Calculated properties

With N12, we obtain for the dipotassium ditelluride(112̄0) surface (P6₃/mmc) (slab thickness = 11.1 Å) an electron affinity of 2.47 eV.
Calculations on ordered Sn₀.₅Si₀.₅O₂ (Pc) with SevenNet-0 (machine-learned potential) yield a modulus of rigidity (Hill average) of 16.18 GPa, an aggregate Young's modulus Y (VRH) of 38.28 GPa, a max. Γ phonon freq. (computed cell) of 1088 cm-1, a ν (Hill average) of 0.183, a longitudinal wave velocity of the polycrystalline aggregate of 3.638 km s⁻¹ and a v_t (polycrystal) of 2.266 km s⁻¹.